Computed values

transition-state theory on r2SCAN+rVV10 predicts that the reaction GeH2(g) + H* → GeH3* (insertion in a surface bond) at a surface Si atom at a step's edge on H/Si(001)-(2×1) with unrebonded SB-type steps (4.73 nm² cell) (remark: not checked against measurements) has a log10 of the rate constant in s⁻¹ from the adsorbed state at 400 °C of 10.8, a log10 of the rate constant in s⁻¹ from the adsorbed state at 600 °C of 11.2, a log10 of the rate constant in s⁻¹ from the adsorbed state at 800 °C of 11.4 and a log10 of the rate constant in s⁻¹ from the adsorbed state at 1000 °C of 11.6.